{"compound": "VNi2Si3", "space_group": "No. 160", "system": "As_Si (site 2 of 3), 1 in 12", "method": "AM05", "density of states N(E) averaged over approximately E_F ± 0.4 eV [states/eV per atom]": 0.527}
{"compound": "Mg2YAu2", "space_group": "I4/mmm", "method": "r2SCAN", "unit-cell parameter a [angstrom]": 4.090, "length of lattice vector c [angstrom]": 12.75, "theoretical density [g/cm3]": 8.277, "average nearest-neighbor distance [angstrom]": 2.829, "minimum nearest-neighbour distance [angstrom]": 2.736}